Computed values

* TaFeIr2 intermetallic (space group I-4m2), in the CrFeIr2 lattice: WC N(E) within ~0.2 eV of EF 0.900 states/eV per atom, Fermi velocity averaged over the Fermi surface 3.189 10⁵ m/s, near-EF spin polarization -14.72 %, maximum local spin moment 0.687 Bohr magnetons
* Ti2PdN (space group R3m): DFT-HSE06 N(E) within ~0.2 eV of EF 0.590 states/eV per atom, Fermi velocity averaged over the Fermi surface 2.957 10⁵ m/s
* Mn2Sn (space group I4/mmm): DFT-r2SCAN N(E) within ~0.2 eV of EF 0.394 states/eV per atom, Fermi velocity averaged over the Fermi surface 6.658 10⁵ m/s, near-EF spin polarization -15.62 %, maximum local spin moment 3.677 Bohr magnetons
* CdPdAu6 intermetallic (space group I4/mmm), at a pressure of 4 GPa: r²SCAN+SOC (remark: doubtful) N(E) within ~0.2 eV of EF 0.293 states/eV per atom